Computed values

V_O with added N near the a-HfO₂/a-InGaZn₄O₇ interface (2.7 Å into the amorphous InGaZn4O7 from interface 1) was studied in HISS (remark: one site in one model; shallow levels aren't counted; the passivant doesn't stay bonded at the defect; the defect moves or rebonds away from this site; includes a wider rearrangement of the stack; a more oxidized form may be more stable; its depth differs with its charge), where its stable charge with the Fermi level at the VBM of amorphous InGaZn4O7 equals 5 e.